[PET-OMat-S (machine-learned potential)] FeCo2Si6(10-10) surface (P-3m1), 13.0 Å film: surface energy = 1.70 J/m²
[PBEsol] ZrTiS2(110) surface (P4mm), 7.4 Å film: surface energy = 0.71 J/m²
[BLYP] Sr2CuO3(100) surface (Immm), 5.3 Å film (remark: doubtful: it includes the strain energy of another functional's geometry): surface energy = 1.60 J/m²
[r2SCAN+rVV10] PdSe(11-20) surface (P6_3/mmc), 7.6 Å film (remark: doubtful: it includes the strain energy of another functional's geometry): surface energy = 0.76 J/m²